Simulation summary

## aminated monoclinic HfO2(001), with 3.8 bridging NH2 and 3.8 bridging OH per nm², surface Hf atom (bonded to 5 O and N, and to Cl of the adsorbate; 1.2 Å below the adsorbate-free surface's top heavy atom) beside reacted Cl2 (split into Cl (on Hf) and Cl (on N)), coverage 0.95 per nm²
r²SCAN ΔSCF on r²SCAN+rVV10 geometries results
remark: its lab check passed, but had no case like this; the surface is metastable, as it has a lower form; other products may be lower; less sure for a transition metal in a compound
core-level Hf 4f7/2 binding-energy shift (relative to the substrate's own line): 0.16 eV
initial-state part of the Hf 4f7/2 shift (relative to the substrate's own line): 0.11 eV
final-state (screening) part of the Hf 4f7/2 shift (relative to the substrate's own line): 0.05 eV